Within r²SCAN with semicore states, an In atom (bonded to 6 O at 2.10 to 2.42 Å) in low-density non-crystalline InGaZnO4 (mass density 4.75 g/cm³) (sample 1, generated by quenching, no defect introduced) (remark: such values missed their lab check, which had only other elements; a learned potential made the glass) is found to have a quadrupole coupling C_Q of ¹¹⁵In of 215 MHz.